AM05 predicts that GaBP₂ (P4̄m2) has a V/N of 15.7 Å^3/atom.